Calculated properties

Q: What does r²SCAN+rVV10 give for a perovskite cell of 8 CaTiO₃ units with co-substitution of 1 Ca by La and 1 Ti by Ga (one quasi-random cell, stress-free, space group P1, pseudocubic axes a ≤ b ≤ c) (remark: not checked against measurements; the cell is polar, so this may be a frozen ferroelectric's response; includes local shifts around the defects)?
A: The polarization estimated from nominal ionic charges is 3.8 μC/cm².

Task: estimate the DFT (LDA) result for rutile TiO2 ((111) film strained 25% of the way to the lattice of SnO2, space group C2/c, the ideal rutile cell's axes a ≤ b) (remark: not checked against measurements; its symmetry isn't settled; undoped rutile TiO2 comes out much too soft).
Answer: polarization estimated from nominal ionic charges 0.0 μC/cm²

Task: estimate the DFT-PBEsol result for the perovskite phase of BaTiO₃ (stress-free, space group R3m, pseudocubic axes a ≤ b ≤ c) (remark: not checked against measurements; the cell is polar, so this may be a frozen ferroelectric's response).
Answer: polarization estimated from nominal ionic charges 22.7 μC/cm²

Task: estimate the r²SCAN+rVV10 result for a (001)-oriented SrTiO₃/BaZrO₃ perovskite superlattice (2 and 2 cation planes in turn, stress-free, space group Pc, pseudocubic axes a ≤ b) (remark: not checked against measurements; the cell is polar, so this may be a frozen ferroelectric's response; omits the quantum motion that keeps real SrTiO3 non-polar).
Answer: polarization estimated from nominal ionic charges 19.0 μC/cm²

Q: What does DFT-PBEsol give for perovskite SrTiO3 with 1 Sr vacancy and 1 O vacancy in 4 formula units (lowest arrangement found, stress-free, space group P1, pseudocubic axes a ≤ b ≤ c) (remark: not checked against measurements; functionals disagree on whether it's polar; the cell is polar, so this may be a frozen ferroelectric's response; omits the quantum motion that keeps real SrTiO3 non-polar; includes local shifts around the defects)?
A: The polarization estimated from nominal ionic charges is 25.2 μC/cm².

Task: estimate the DFT-PBEsol result for rutile TiO2 with 2 Al for Ti and 1 O vacancy in 16 formula units (lowest arrangement found, (110) film strained 50% of the way to the lattice of IrO2, space group Cm, the ideal rutile cell's axes a ≤ b) (remark: not checked against measurements; the rutile cell can't hold a distortion that may lower it; for one orientation of the dopants; the cell is polar, so this may be a frozen ferroelectric's response; undoped rutile TiO2 comes out much too soft; includes local shifts around the defects).
Answer: polarization estimated from nominal ionic charges 19.4 μC/cm²

Q: What does DFT-PBEsol give for a rutile TiO₂ supercell (16 formula units) containing 1 oxygen vacancy and 2 Al substituting for Ti (lowest arrangement found, (001) film at 0% biaxial strain, space group Cm, the ideal rutile cell's axes a ≤ b) (remark: not checked against measurements; functionals disagree on whether it's polar; the cell is polar, so this may be a frozen ferroelectric's response; undoped rutile TiO2 comes out much too soft; includes local shifts around the defects)?
A: The polarization estimated from nominal ionic charges is 10.4 μC/cm².

Q: What does DFT-PBEsol give for perovskite SrTiO3 with 4 Zr for Ti in 8 formula units (one quasi-random cell, stress-free, space group Cc, pseudocubic axes a ≤ b ≤ c) (remark: not checked against measurements; the cell is polar, so this may be a frozen ferroelectric's response; omits the quantum motion that keeps real SrTiO3 non-polar; includes local shifts around the defects)?
A: The polarization estimated from nominal ionic charges is 14.8 μC/cm².

Q: What does r²SCAN+rVV10 give for Ba-alloyed SrTiO₃ perovskite with 1 Ba on the Sr sublattice per 4 formula units ((001) film at -3% biaxial strain, space group Cmm2, pseudocubic axes a ≤ b) (remark: not checked against measurements; for one orientation of the dopants; the cell is polar, so this may be a frozen ferroelectric's response; omits the quantum motion that keeps real SrTiO3 non-polar; includes local shifts around the defects)?
A: The polarization estimated from nominal ionic charges is 27.2 μC/cm².

Task: estimate the DFT-PBEsol result for a perovskite cell of 4 SrTiO₃ units with co-substitution of 1 Ti by Sc and 1 O by F (lowest arrangement found, stress-free, space group P1, pseudocubic axes a ≤ b ≤ c) (remark: not checked against measurements; functionals disagree on how polar it is; the cell is polar, so this may be a frozen ferroelectric's response; omits the quantum motion that keeps real SrTiO3 non-polar; includes local shifts around the defects).
Answer: polarization estimated from nominal ionic charges 5.5 μC/cm²

Task: estimate the DFT (LDA) result for perovskite-phase CaTiO₃ with 2 niobium substituted for titanium and 1 calcium vacancy for every 8 formula units (lowest arrangement found, stress-free, space group P1, pseudocubic axes a ≤ b ≤ c) (remark: not checked against measurements; the cell is polar, so this may be a frozen ferroelectric's response; includes local shifts around the defects).
Answer: polarization estimated from nominal ionic charges 12.6 μC/cm²

Q: What does DFT (LDA) give for TiO₂ with a rutile-type crystal structure ((111) film at +3% biaxial strain, space group Cc, the ideal rutile cell's axes a ≤ b) (remark: not checked against measurements; functionals disagree on how polar it is; the cell is polar, so this may be a frozen ferroelectric's response; undoped rutile TiO2 comes out much too soft)?
A: The polarization estimated from nominal ionic charges is 6.3 μC/cm².

Task: estimate the DFT (LDA) result for a rutile TiO₂ supercell (24 formula units) containing 1 oxygen vacancy and 2 Ga substituting for Ti (lowest arrangement found, stress-free, space group Amm2, the ideal rutile cell's axes a ≤ b) (remark: not checked against measurements; the cell is polar, so this may be a frozen ferroelectric's response; undoped rutile TiO2 comes out much too soft; includes local shifts around the defects).
Answer: polarization estimated from nominal ionic charges 1.2 μC/cm²

Q: What does r²SCAN+rVV10 give for perovskite CaTiO₃ with 1 Sc_Ti and 1 Ta_Ti substitutions in 8 formula units (lowest arrangement found, stress-free, space group P1, pseudocubic axes a ≤ b ≤ c) (remark: not checked against measurements; the cell is polar, so this may be a frozen ferroelectric's response; includes local shifts around the defects)?
A: The polarization estimated from nominal ionic charges is 7.3 μC/cm².

Task: estimate the DFT-PBEsol result for the perovskite phase of NaNbO₃ (stress-free, space group R3c, pseudocubic axes a ≤ b ≤ c) (remark: not checked against measurements; functionals give different space groups; the cell is polar, so this may be a frozen ferroelectric's response).
Answer: polarization estimated from nominal ionic charges 35.2 μC/cm²

Task: estimate the DFT-PBEsol result for rutile TiO₂ with 1 Er_Ti and 1 H_i per 8-f.u. cell (lowest arrangement found, stress-free, space group P1, the ideal rutile cell's axes a ≤ b) (remark: not checked against measurements; the cell is polar, so this may be a frozen ferroelectric's response; undoped rutile TiO2 comes out much too soft; includes local shifts around the defects).
Answer: polarization estimated from nominal ionic charges 16.5 μC/cm²

Task: estimate the DFT (LDA) result for a (100) superlattice of rutile TiO2 and HfO2 (1 and 1 cation planes in turn, stress-free, space group Cmm2, the ideal rutile cell's axes) (remark: not checked against measurements; the cell is polar, so this may be a frozen ferroelectric's response; undoped rutile TiO2 comes out much too soft).
Answer: polarization estimated from nominal ionic charges 19.3 μC/cm²

Q: What does DFT (LDA) give for Mg-alloyed CaTiO₃ perovskite with 1 Mg on the Ca sublattice per 8 formula units (stress-free, space group Pm, pseudocubic axes a ≤ b ≤ c) (remark: not checked against measurements; the cell is polar, so this may be a frozen ferroelectric's response; includes local shifts around the defects)?
A: The polarization estimated from nominal ionic charges is 8.2 μC/cm².

Q: What does r²SCAN+rVV10 give for Ba-alloyed SrTiO₃ perovskite with 4 Ba on the Sr sublattice per 8 formula units (one quasi-random cell, (111) film at +2% biaxial strain, space group Cc, pseudocubic axes a ≤ b ≤ c) (remark: not checked against measurements; for one orientation of the dopants; the cell is polar, so this may be a frozen ferroelectric's response; omits the quantum motion that keeps real SrTiO3 non-polar; includes local shifts around the defects)?
A: The polarization estimated from nominal ionic charges is 26.0 μC/cm².